Calculated properties

## AlSbO4 (Cmm2), gap: G0W0, wavelength: 589, thickness: 500
r2SCAN with independent particles and G0W0's gap, at long wavelengths results
independent-particle refractive index in the long-wavelength limit: 1.82
IPA birefringence Δn(0) in the static limit: 0.078

## SrHg3Ti4O12 (No. 148), gap: HSE06, wavelength: 450, thickness: 500
r2SCAN with independent particles and HSE06's gap, at long wavelengths results
independent-particle refractive index in the long-wavelength limit: 2.42
IPA birefringence Δn(0) in the static limit: 0.016

## NaAsP2O7 (No. 1), gap: HSE06, wavelength: 589, thickness: 500
r2SCAN with independent particles and HSE06's gap, at long wavelengths results
independent-particle refractive index in the long-wavelength limit: 1.71
IPA birefringence Δn(0) in the static limit: 0.040

## SrAcGaTiO6 (No. 216), gap: own, wavelength: 266, thickness: 500
r2SCAN with independent particles and PBE0's gap, at long wavelengths results
independent-particle refractive index in the long-wavelength limit: 2.04
IPA birefringence Δn(0) in the static limit: 0.000

## MnPdO4 (No. 13), gap: HSE06, wavelength: 193, thickness: 500
r2SCAN+U with independent particles and HSE06's gap, at long wavelengths results
independent-particle refractive index in the long-wavelength limit: 3.09
IPA birefringence Δn(0) in the static limit: 0.060

## Li8Cu8B9C30N9I16 (No. 3), gap: HSE06, wavelength: 589, thickness: 500
r2SCAN+rVV10 with independent particles and HSE06's gap, at long wavelengths results
independent-particle refractive index in the long-wavelength limit: 2.54
IPA birefringence Δn(0) in the static limit: 0.927

## NiPdO3 (No. 148), gap: own, wavelength: 496, thickness: 200
r2SCAN+U with independent particles and r2SCAN+U's gap, at long wavelengths results
independent-particle refractive index in the long-wavelength limit: 3.25
IPA birefringence Δn(0) in the static limit: 0.007

## NaReO4 (I41/a), gap: HSE06, wavelength: 470, thickness: 500
r2SCAN with independent particles and HSE06's gap, at long wavelengths results
independent-particle refractive index in the long-wavelength limit: 1.93
IPA birefringence Δn(0) in the static limit: 0.008

## CaIn2O4 (No. 227), gap: HSE06, wavelength: 589, thickness: 500
r2SCAN with independent particles and HSE06's gap, at long wavelengths results
independent-particle refractive index in the long-wavelength limit: 1.88
IPA birefringence Δn(0) in the static limit: 0.000

## rutile (TiO2), gap: own, wavelength: 589, thickness: 500
r2SCAN with independent particles and r2SCAN's gap, at long wavelengths results
independent-particle refractive index in the long-wavelength limit: 2.65
IPA birefringence Δn(0) in the static limit: 0.210
experiment: refractive index = 2.903 (rutile, at 589 nm, higher of two principal indices), size of the birefringence = 0.287 (rutile, at 589 nm)

## pyrite-type SiO2 (No. 205), gap: own, wavelength: 193, thickness: 500
r2SCAN with independent particles and r2SCAN0's gap, at long wavelengths results
independent-particle refractive index in the long-wavelength limit: 1.81
IPA birefringence Δn(0) in the static limit: 0.000
experiment: SiO2 (amorphous): refractive index = 1.46 (glass); SiO2 (quartz, P3121): size of the birefringence = 0.009 (amethyst quartz)

## TiNbO4 (No. 109), gap: HSE06, wavelength: 589, thickness: 500
r2SCAN+U with independent particles and HSE06's gap, at long wavelengths results
independent-particle refractive index in the long-wavelength limit: 2.46
IPA birefringence Δn(0) in the static limit: 0.316

## LiInF2 (No. 140), gap: HSE06, wavelength: 589, thickness: 500
r2SCAN+rVV10 with independent particles and HSE06's gap, at long wavelengths results
independent-particle refractive index in the long-wavelength limit: 2.42
IPA birefringence Δn(0) in the static limit: 1.438

## Ti6Sn7O26 (No. 15), gap: HSE06, wavelength: 589, thickness: 500
r2SCAN with independent particles and HSE06's gap, at long wavelengths results
independent-particle refractive index in the long-wavelength limit: 2.14
IPA birefringence Δn(0) in the static limit: 0.039

## FeO (Ama2), gap: HSE06, wavelength: 633, thickness: 200
r2SCAN+U with independent particles and HSE06's gap, at long wavelengths results
independent-particle refractive index in the long-wavelength limit: 2.08
IPA birefringence Δn(0) in the static limit: 0.061
experiment: FeO (wüstite, Fm-3m): refractive index = 2.32 (at 589 nm)

## CaLu2O4 (No. 62), gap: own, wavelength: 589, thickness: 500
r2SCAN with independent particles and r2SCAN's gap, at long wavelengths results
independent-particle refractive index in the long-wavelength limit: 2.03
IPA birefringence Δn(0) in the static limit: 0.045